Calculated properties

## Co (space group P6<sub>3</sub>/mmc), brittle cleavage along a (0001) sheet of Cd solutes occupying Co lattice sites, 1 Cd per 4 primitive in-plane unit cells (planar density 4.78 × 10¹⁴ cm⁻²), electrically neutral cell, fracture plane between layers initially 1.98 Å apart
r2SCAN+rVV10 on rescaled PBEsol geometries results
remark: the same calculation in PBEsol missed its lab check
change in relaxed work of separation per Cd atom (bulk-to-surface segregation energy, negative if embrittling): -2.10 eV
relaxed (W<sub>sep</sub> − W<sub>sep</sub>,pure)/W<sub>sep</sub>,pure: -31.4 %